DFT results

At the SevenNet-0 (machine-learned potential) level, PbHf2Sr3O9 in P-3m1, No. 164 shows a lowest optical phonon at the zone centre (negative if imaginary) of -141.8 cm⁻¹.

According to GGA-PBE, GaSr2SbO6 in P4/mmm, No. 123 has a lowest optical phonon at the zone centre (negative if imaginary) of 82.27 cm⁻¹.

According to GGA-PBE, Ga3Pt2 in P-3m1, No. 164 has a lowest optical phonon at the zone centre (negative if imaginary) of 78.06 cm⁻¹.

According to DFT-LDA, PtZrSi in F-43m, No. 216 (-1% isotropic strain within the (001) plane) has a lowest optical phonon at the zone centre (negative if imaginary) of 220.7 cm⁻¹.

At the EAM (force field) level, hcp Ru in P63/mmc, No. 194 (+0.75% isotropic strain within the (0001) plane) shows a lowest optical phonon at the zone centre (negative if imaginary) of 174.7 cm⁻¹.

At the rVV10 level, ordered In0.5Ga0.5S0.5Se0.5 in P-6m2, No. 187 shows a lowest optical phonon at the zone centre (negative if imaginary) of 18.74 cm⁻¹.

At the GFN1-xTB (tight binding) level, BAs in P-6m2, No. 187 shows a lowest optical phonon at the zone centre (negative if imaginary) of -224.9 cm⁻¹.

At the PW91 level, B2AsSb in P3m1, No. 156 (-2.4% isotropic strain within the (0001) plane) shows a lowest optical phonon at the zone centre (negative if imaginary) of 106.9 cm⁻¹.

According to SevenNet-l3i5 (machine-learned potential), Pb2ZrTiO6 in Amm2 has a lowest optical phonon at the zone centre (negative if imaginary) of 20.65 cm⁻¹.

According to r²SCAN, AgTa in P4/nmm, No. 129 has a lowest optical phonon at the zone centre (negative if imaginary) of 111.6 cm⁻¹.

According to SevenNet-l3i5 (machine-learned potential), Ga2MgS2Se2 in C2, No. 5 has a lowest optical phonon at the zone centre (negative if imaginary) of 81.59 cm⁻¹.

According to SevenNet-0 (machine-learned potential), In4C3 in R-3m, No. 166 has a lowest optical phonon at the zone centre (negative if imaginary) of 57.44 cm⁻¹.

According to PET-MAD-S 1.6 (machine-learned potential), SnZnSSe in P4/mmm, No. 123 has a lowest optical phonon at the zone centre (negative if imaginary) of -120.8 cm⁻¹.

At the GGA-PBEsol level, Ti3AuC in Pm-3m (on the lattice of Ti3TlC) shows a lowest optical phonon at the zone centre (negative if imaginary) of 110.7 cm⁻¹.

At the GGA-PBE level, SbGaAs2 in P-4m2 shows a lowest optical phonon at the zone centre (negative if imaginary) of 39.26 cm⁻¹.

According to r²SCAN, LiH2OCl in Cmcm, No. 63 (under biaxial strain of +1.5% in the (100) plane, other dimensions fixed) has a lowest optical phonon at the zone centre (negative if imaginary) of 92.11 cm⁻¹.

At the MACE-MPA-0 (machine-learned potential) level, ordered Si0.5Ge0.5 in R-3m, No. 166 (under biaxial strain of -1.5% in the (11-20) plane, other dimensions fixed) shows a lowest optical phonon at the zone centre (negative if imaginary) of 80.89 cm⁻¹.

At the GGA-PBEsol level, hexagonal ZnLiSb shows a lowest optical phonon at the zone centre (negative if imaginary) of 62.62 cm⁻¹.

According to PET-OMat-S (machine-learned potential), Al3NiRhCo in P4mm, No. 99 has a lowest optical phonon at the zone centre (negative if imaginary) of 128.9 cm⁻¹.

At the PET-OMAD-S (machine-learned potential) level, ordered In0.5Ga0.5Se0.25Te0.75 in Fmm2, No. 42 (under biaxial strain of +2.4% in the (001) plane, other dimensions fixed) shows a lowest optical phonon at the zone centre (negative if imaginary) of -28.44 cm⁻¹.

According to PBE+D3, Al2NP in P3m1, No. 156 (P = 15 GPa) has a lowest optical phonon at the zone centre (negative if imaginary) of 137.6 cm⁻¹.

At the PET-OMat-S (machine-learned potential) level, hexagonal close-packed Y (+1.5% [11-20] uniaxial strain) shows a lowest optical phonon at the zone centre (negative if imaginary) of 78.55 cm⁻¹.

According to MACE-MPA-0 (machine-learned potential), CdSn2ZnO4 in Pmm2 (remark: doubtful: it relaxed to a cell whose proportions differ from the given one's by over 8%) has a lowest optical phonon at the zone centre (negative if imaginary) of -45.85 cm⁻¹.

According to PET-OMAD-S (machine-learned potential), ordered SnS1.25Se0.25Te0.5 in Cm, No. 8 has a lowest optical phonon at the zone centre (negative if imaginary) of 50.19 cm⁻¹.